1. clean Ru(0001), (cyclopentadienyl)tris(dimethylamido)hafnium adsorbed on a full inhibitor layer of benzenethiol (bound by PhSH → C6H5* + S* + ½ H2; 1.9 per nm²), in-plane cell area 1.57 nm², pressure of the gas 10 Pa: transition-state theory on r2SCAN+rVV10 (remark: not checked against measurements; with estimated vibrations) log10 θ_eq of the intact molecule at 250 °C, neglecting reactions -6.9
2. 5-layer stack of BN in Ab Ca Ab Bc Cb stacking, anion positions in capital letters, lowest atomic plane first: DFT-LDA (remark: not checked against measurements) van der Waals gap between the facing atomic planes of layers 1 and 2 from the bottom 3.223 Å, van der Waals gap between the facing atomic planes of layers 2 and 3 from the bottom 3.229 Å, van der Waals gap between the facing atomic planes of layers 3 and 4 from the bottom 3.234 Å, van der Waals gap between the facing atomic planes of layers 4 and 5 from the bottom 3.253 Å
3. SiMe3F adsorbed on bare W(110), adsorbed without dissociation, 0.88/nm²: r2SCAN+rVV10 shortest F(adsorbate)-W(surface) bond length 2.31 Å, largest-magnitude change in Si-F bond length on adsorption (signed) 0.050 Å
4. amorphous Ta₂O₅ surface with an OH density of 4.7 nm⁻², inhibitor layer of butanethiol (bound by BuSH + OH* → C4H9S* + H2O), 1.27 nm² surface unit cell: ωB97M-V//r2SCAN+rVV10 (remark: r2SCAN+rVV10 missed its lab check on layers' densities and losses; one patch of a glass that a learned potential made; the slab has a lower form) reaction energy per added molecule from 0 to 0.8 per nm² -0.22 eV, reaction energy per added molecule from 0.8 to 1.6 per nm² -0.09 eV, reaction energy per added molecule from 1.6 to 2.4 per nm² 0.12 eV
5. the gas-phase dissociative ionization e⁻ + SO2I2 → SOI2 + O⁺ + 2 e⁻: PBE0-D3(BJ)//ωB97X-D3(BJ) (remark: not checked against measurements) thermochemical onset at 0 K 17.79 eV
6. amorphous indium gallium zinc oxide with an atomic ratio of In:Ga:Zn = 1:3:2, O atom (bonded to 2 Ga and 2 Zn; 3.96 Å from the defect) at an O vacancy holding one H (charge -1; as H on metal; the missing O was bonded to 1 In, 1 Ga and 2 Zn; nearest metals Zn at 1.4 Å, Ga at 1.6 Å, Zn at 2.3 Å, In at 2.4 Å and Ga at 3.4 Å): DFT (r2SCAN) (remark: not checked against measurements; a learned potential made the glass; it may ionize in a larger cell; metals trap two of the electrons, and in HSE06 such forms are almost never as stable as charge +1; without the cell's charged background, about 0.2 eV higher per unit of positive charge; with the core hole its sign may differ) initial-state O 1s core-level binding energy shift relative to the O average in the defect-free film -0.01 eV, O 1s binding energy shift in the initial-state approximation, relative to the same atom without the defect 0.08 eV
7. Ir substituting for Nb in amorphous NbN, averaged over sites: PBEsol on r2SCAN geometries (remark: not checked against measurements; a learned potential made the glass; some hops end in hardly any well; some hops don't start from their lowest state; sites were chosen for an easy hop of the host's atom) hopping barrier to a neighbouring vacant Nb site 1.09 eV
8. clean CoSi₂(111) with the surface stacking sequence Si/Co/Si, F atom (bonded to C; one of 3 alike) of intact adsorbed CF3COOH, coverage 0.91 × 10¹⁴ cm⁻²: RPBE ΔSCF on r2SCAN+rVV10 geometries (remark: not checked against measurements; at best metastable, as a reacted form is lower) F 1s BE shift (after adding the work function of the surface without adsorbates, reference: F attached to C in CF₃COOH vapor) -1.51 eV
9. D022 NbPd3 (I4/mmm), r2SCAN structure: DFT (PBEsol) ballistic-limit conductance per cross-sectional area, current crossing the (001) plane 0.465 ×10¹⁵ S/m², ballistic-limit conductance per cross-sectional area, current crossing the (100) plane 0.589 ×10¹⁵ S/m², ballistic-limit conductance per cross-sectional area, current crossing the (110) plane 0.630 ×10¹⁵ S/m², ballistic-limit conductance per cross-sectional area, current crossing the (101) plane 0.563 ×10¹⁵ S/m², ballistic-limit conductance per cross-sectional area, current crossing the (111) plane 0.611 ×10¹⁵ S/m²
10. 3-atom W cluster on α-cristobalite SiO₂(101) at 4.9 Cl nm⁻², no reaction with the surface: DFT (PBEsol) (remark: the same calculation in r2SCAN+rVV10 missed its lab check; rests on an intact structure that is metastable against reacting with the surface) energy of the heaped or upright form less the flat-lying form -0.34 eV
11. Si(100)-(2×1) passivated with one H per dimer atom (two per dimer), etch step (*Ge)(*Si)(*SiH)SiF + HF(g) + H2O(g) → (*Ge)(*Si)SiF2 + *SiH2 + H2O(g) (HF breaking the Si-Si dimer bond, with H2O as the proton's relay; Ge in place of one of the site's Si neighbours), surface unit cell of 1.18 nm²: HSE06-D3(BJ)//r2SCAN+rVV10 (remark: not checked against measurements) combined adsorption energy of the two reactant molecules before reaction (negative = exothermic) -0.73 eV, energy of reaction between the separated reactants and the separated products -1.38 eV, reaction energy to the adsorbed products, referenced to the separated reactants, excluding desorption -1.58 eV, product desorption energy 0.19 eV
12. isolated neutral Fe–Kr atom pair, lowest state found, head-on (180° c.m. scattering), c.m. energies: scalar-relativistic PBE0 (remark: not checked against measurements) minimum internuclear distance at a collision energy of 1000 eV 0.572 Å, minimum internuclear distance at a collision energy of 3000 eV 0.3963 Å
13. rock-salt TaC (Fm-3m): LAK (remark: not checked against measurements) combined area of the spin-up and spin-down Fermi surfaces 43.9 Å⁻², ⟨v_F⟩ 10.6 ×10⁵ m/s, N(E_F) 0.290 states/(eV atom)
14. isolated neutral Be–Lu atom pair, spin-polarized (unrestricted), lowest state found: scalar-relativistic ωB97M-V (remark: unlike r2SCAN's) 2M_S at R = 0.3 Å 1, 2M_S at R = 0.35 Å 1, 2M_S at R = 2.2 Å 1
15. Al (aluminum) (Fm-3m), free-standing 1.15 nm thick (111) film, 5 layers of atoms, upper face decorated with ordered nitrogen adatoms at an areal density of 7.3 nm⁻²: DFT (r2SCAN) adsorption height of N relative to the highest film atom -0.50 Å, shortest N–Al adsorbate–substrate distance 1.80 Å
16. gas-phase reaction [YI3]2 → 2 YI3: ωB97M-V//PBE0-D3(BJ) (remark: not checked against measurements) dissociation enthalpy ΔH at 298 K 201.5 kJ/mol, ΔG (298 K, 1 bar) 148 kJ/mol, ΔG (500 K, 1 bar) 108 kJ/mol, ΔG (700 K, 1 bar) 68 kJ/mol
17. polar orthorhombic (Pca21) ZrO2 with Sb on 18.8% of the cation sites and compensating vacancies on 4.69% of the O sites, stress-free, one quasi-random Zr26Sb6O61 cell, single domain, axis 1 the long one and 3 along the polarization as counted from fluorite: DFT (r2SCAN) (remark: not checked against measurements) elastic tensor component C44 72 GPa, elastic tensor component C55 49 GPa, elastic tensor component C66 86 GPa
18. gaseous Mo(CO)(NO), name: carbonyl(nitrosyl)molybdenum: r2SCAN-D4//ωB97X-D3(BJ) (remark: not checked against measurements; a ground state's spin is unsure) vertical ionization potential 7.46 eV, adiabatic ionization potential 7.31 eV
19. ZnSe (zinc selenide) (F-43m), extrinsic stacking fault on (111): LDA on r2SCAN geometries electron potential-energy step across the fault, towards the cation face 0.001 eV
20. Rh₂Si(101) surface (Pnma), outer planes as cut: Rh/Rh/Si/Si at depths of 0.0/0.2/0.5/1.5 Å, axes: 5.5 × 3.9 × 7.4 Å: rev-vdW-DF2 (remark: not checked against measurements) surface energy per unit area 2.6 J/m2
21. Cl-covered Si(001)-2×1, reaction SiH2(g) + Cl* → SiH2Cl* (insertion in a surface bond) at a surface Ge atom next to Ge, 2.36 nm² cell: r2SCAN+rVV10 (remark: not checked against measurements; a lower path may exist; a structure isn't fully relaxed) apparent activation energy (TS relative to the separated reactants) -1.86 eV
22. gaseous SiCl3(dmae), name: trichloro(2-dimethylaminoethoxy)silane: ωB97M-V//ωB97X-D3(BJ) chlorine 3p content of the orbital containing the added electron in the relaxed negative ion 36 %, silicon 3s content of the orbital containing the added electron in the relaxed negative ion 30 %, silicon 3p content of the orbital containing the added electron in the relaxed negative ion 21 %, excess-electron orbital weight outside the occupied free-atom shells (relaxed anion) 5 %, √⟨r²⟩ of the excess-electron orbital at the anion's equilibrium structure 2.2 Å
23. gaseous IF2, name: iodine difluoride: ωB97X-D3(BJ) Hirshfeld charge q(I) 0.51 e, charge on each fluorine atom by Hirshfeld partitioning -0.25 e, Hirshfeld spin population ρ_spin(I) 0.73, per-atom F Hirshfeld spin population 0.14
24. [Zn(C₃H₂O₄)(OH)(H₂O)₃]− in water, distorted trigonal bipyramidal, singlet, ligand bound by 1 carboxyl O; ligand, in any protonation state: malonate: ωB97M-V/SMD//B3LYP-D4 with no outer waters Zn–O(carboxyl) Wiberg bond index 0.14, Zn–OH Wiberg bond index 0.26, minimum Zn–water Wiberg bond order 0.08, highest Wiberg bond index (WBI) between Zn and a coordinated water molecule 0.12
25. TiO₂(001) (anatase, hydroxylated, terminal OH at 4.7 nm⁻²), C atom (in C2H5Zn; bonded to 2 H, C and Zn) of the adsorbed product of the step O-H* + ZnEt2 → O-ZnEt* + C2H6, coverage 0.78 × 10¹⁴ cm⁻²: HSE06 ΔSCF on r2SCAN+rVV10 geometries (remark: its lab check passed, but had no case like this; the real surface's full reconstruction is left out; the product may have lower forms) C 1s core-electron binding energy (CEBE) from the adsorbate-free substrate's vacuum level on a scale anchored to one measured line 288.87 eV
26. Al-doped 4H-SiC (P6₃mc, 1.56% of Si sites substituted, 7.6×10²⁰ cm⁻³), neutral dopant in a periodic supercell, hexagonal site with 4 C neighbors, undoped r2SCAN lattice parameters, 3m site symmetry, without SOC: LAK on r2SCAN geometries (remark: not checked against measurements) calculated host bandgap before doping 3.008 eV
27. amorphous indium gallium zinc oxide with an atomic ratio of In:Ga:Zn = 2:1:1, O atom (bonded to 2 In and 2 Zn; 2.56 Å from the defect) at interstitial H (charge -1; as H on metal; nearest metals Zn at 1.7 Å, Zn at 1.8 Å, In at 2.1 Å, In at 3.1 Å and In at 3.3 Å): DFT (r2SCAN) (remark: such values missed their lab check; a learned potential made the glass; usually not the lowest form at this charge) ¹⁷O C_Q -3.44 MHz, electric field gradient asymmetry parameter 0.31
28. the reaction cyclo[CCCH2CH2CCHCH2CH2]* → cyclo[CCCH2CH2CCCH2CH2]* + H* on Ir(211): optB88-vdW//rev-vdW-DF2 (remark: the same calculation in rev-vdW-DF2 missed its lab check; a much lower path may exist) forward activation barrier from the adsorbed reactant 1.48 eV
29. TiN (titanium nitride) (Fm-3m), B step (close-packed, with a triangular microfacet) on the N-ended (111) surface, unreconstructed single-layer step, vicinal (331) surface, terrace width 6.0 Å, second most stable edge termination in PBEsol at mid-range chemical potentials, lowest-coordinated atom N (CN 2), 0.33 excess N atoms per period relative to bulk and terraces: r2SCAN+rVV10 on rescaled PBEsol geometries (remark: run without spin, though a magnetic state lies lower; such dipoles came out smaller than the few measured ones) step-edge dipole p_step per unit cell along the step (positive if the work function drops) -0.231 D
30. hydroxylated monoclinic HfO₂(-111) surface with terminal and bridging OH densities of 2.3 and 2.3 nm⁻², respectively, reaction O-H* + SiMe3(NEt2) → O-SiMe3* + HNEt2 (first ligand exchange), surface cell area 1.31 nm²: r2SCAN+rVV10 (remark: not checked against measurements) E_ads before reaction (negative = bound) -1.06 eV, E(separated products) − E(separated reactants) -0.92 eV, ΔE_rxn from the separated reactants to the separated products, at the most favourable site found -1.16 eV, reaction energy to the adsorbed product state, referenced to the separated reactants, before desorption -1.38 eV, desorption energy of the gaseous product 0.46 eV
31. the reaction CH2NH* → CH2N* + H* on Si-terminated NiSi2(111): harmonic transition-state theory on rev-vdW-DF2 (remark: this method missed its lab check on barriers) log10(k_1/s⁻¹), forward step, T = 200 °C 2.8, log10(k_1/s⁻¹), forward step, T = 300 °C 4.6, log10(k_1/s⁻¹), forward step, T = 400 °C 5.8, log10 of the reverse reaction rate per site in s⁻¹ at unit coverages and 300 °C 5.2, log10 of the probability of reaction per surface impingement from the gas at 300 °C -1.0
32. isolated neutral Na–Sn atom pair, spin-polarized (unrestricted), lowest state found: scalar-relativistic r2SCAN (remark: the basis may hold a barely bound electron too tightly) expectation value of the total spin-squared operator S² at r = 0.2 Å 0.75